Simulation summary

* ordered KBr0.75Cl0.25 (Imm2): DFT-r2SCAN E_f -2.05 eV atom⁻¹
* Cd4HgS3Te2 (R3m): DFT-r2SCAN E_f -0.56 eV atom⁻¹
* Ir2MnAl (P4/mmm): RPA@PBEsol (remark: doubtful: it includes the strain energy of another functional's geometry) E_f -0.62 eV atom⁻¹
* Ag3Cu (Pm-3m): DFT-HSE06 E_f 0.06 eV atom⁻¹
* SnGeSSe (R3m): PET-OMAD-S (machine-learned potential) E_f -0.35 eV atom⁻¹
* RbTaAs2 (I-42d): rSCAN E_f -0.34 eV atom⁻¹
* NiRh2Ga3 (P4/mmm): DFT-PBEsol E_f -0.59 eV atom⁻¹
* In2Al2AsP3 (P-4m2): DFT-PBEsol E_f -0.34 eV atom⁻¹
* KAuSe (Cmcm): PET-OMat-S (machine-learned potential) E_f -0.76 eV atom⁻¹
* Ta2CoNi3 (R-3m): DFT-HSE06 E_f 0.00 eV atom⁻¹
* Sr4NiPtCu2P4 (Imm2): SevenNet-0 (machine-learned potential) E_f -0.92 eV atom⁻¹
* Ba3Au2Zn2As4 (P-3m1): DFT-HSE06 E_f -0.91 eV atom⁻¹
* TiZr3SSe7 (P3m1): rVV10 E_f -1.29 eV atom⁻¹
* KNaHfF6 (P312): SevenNet-0 (machine-learned potential) E_f -3.42 eV atom⁻¹
* CaInAsO (P63mc): DFT-r2SCAN E_f -1.63 eV atom⁻¹
* In2Ga3P3S3 (Pmm2): DFT-r2SCAN E_f -0.61 eV atom⁻¹